Calculated properties

Within r2SCAN on HSE06 geometries, the In(Si)–Ni(i) center in silicon-I (charge 0, spin 1/2, about Cs symmetry, nucleus: Si with 1 Ni at 2.27 Å and 4 Si at 2.34 to 2.45 Å, 2.27 Å from the atom with the most spin) is found to have an atomic spin population (Voronoi partitioning) of 0.063 electrons.

Within hybrid DFT (HSE06), Si-site As paired with Si-site vanadium in 4H-silicon carbide (P63mc) (4H polytype, charge 0, spin 1, on the hexagonal site of Si and the quasi-cubic site of Si, about Cs symmetry, nucleus: Si with 4 C at 1.85 to 1.91 Å, 3.01 Å from the atom with the most spin) is found to have an atomic spin population (Voronoi partitioning) of 0.008 electrons, an integrated s spin density inside the atomic PAW sphere of 0.004 electrons and a PAW-sphere p spin population of the atom of 0.004 electrons.

Ca on Hf's site next to W on Hf's site in monoclinic HfO2 (P21/c) (charge -2, spin 1, about C1 symmetry, nucleus: Hf with 7 O at 1.97 to 2.30 Å, 3.39 Å from the atom with the most spin) was studied in hybrid DFT (HSE06), where its atomic spin population (Voronoi partitioning) equals 0.015 electrons and its d contribution to the site's PAW-sphere spin magnetisation equals 0.014 electrons.

The Al(Hf)–Ga(Hf) center in HfZrO4 (HZO) (Pc) (polar orthorhombic phase, Hf and Zr in alternate (001) planes, charge -1, spin 1/2, about C1 symmetry, nucleus: Hf with 7 O at 2.05 to 2.30 Å, 3.59 Å from the atom with the most spin) was studied in r2SCAN on HSE06 geometries (remark: this charge is never the stable one), where its atomic spin population (Voronoi partitioning) equals 0.001 electrons.